Simulation summary

CsMo3Te3 in P63/m by r2SCAN+rVV10 -> net spin moment 0.0 μB/atom
tetragonal Ti₃Ta₂Sb in No. 123 by DFT (r2SCAN) -> net spin moment 0.0 μB/atom
cubic OsBe in No. 221 by DFT (r2SCAN) -> net spin moment 0.0 μB/atom
monoclinic MgSc₂S₄ in No. 10 by r2SCAN+rVV10 -> net spin moment 0.0 μB/atom